DFT results

ScYSi2O7 (space group C2, no. 5) by DFT-PBEsol (remark: doubtful) → cell parameter along the b axis 8.665 angstrom, ⟨d⟩ from the Sc site to its 6 NNs 2.111 angstrom
M-yttrium niobate, +1.5% uniaxial strain along [001] by vdW-DF (remark: doubtful: this method may have relaxed the cell to another structure than the given one) → conduction-band effective mass 2.17 m0